First-principles data

Within r²SCAN+rVV10, Cs2TlBaBr6 (space group P21/c) is found to have a field gradient Vzz (Ba) of 2.37 ×10²¹ V/m², a field gradient's asymmetry (Ba) of 0.78, a quadrupole coupling size (Ba) of 13.5 MHz and a highest NQR line (Ba) of 7.42 MHz.